{"formula": "H interstitial in 4:1:1 (In:Ga:Zn) amorphous In-Ga-Zn oxide", "xc": "HSE06 hybrid DFT", "remark": "a learned potential made the glass; the activation energy is too high, to judge by measurements", "inter-sample standard deviation of the long-range activation barrier for migration from the deepest site, charge state +1 [eV]": 0.27}
{"formula": "V_O in a-In-Ga-O (In:Ga = 1:5)", "xc": "HISS", "remark": "a learned potential made the glass; not checked against measurements", "inter-sample standard deviation of the long-range activation barrier for migration from the deepest site, charge state +2 [eV]": 0.21}
{"formula": "interstitial H in amorphous In2O3 (in cells of 150 atoms)", "xc": "r2SCAN meta-GGA", "remark": "a learned potential made the glass; the activation energy is too high, to judge by measurements on In-Ga-Zn oxides", "inter-sample standard deviation of the long-range activation barrier for migration from the deepest site, charge state +1 [eV]": 0.11}